First-principles data

crystal, system, functional, remark, quadrupole coupling eQVzz/h of ⁶⁷Zn [MHz], field-gradient asymmetry η, net spin on the atom (in its Voronoi cell) [electrons], net s spin on the atom (in its PAW sphere) [electrons], net p spin on the atom (in its PAW sphere) [electrons], net d spin on the atom (in its PAW sphere) [electrons]
B4 zinc oxide, "N_O-N_O associate, charge +1, spin 1/2, about C1 symmetry, nucleus: Zn with 3 O at 1.92 to 1.93 Å and 1 N at 2.16 Å, 2.16 Å from the atom with the most spin", HSE06, this charge is never the stable one, 43.2, 0.19, 0.017, 0.003, 0.005, 0.006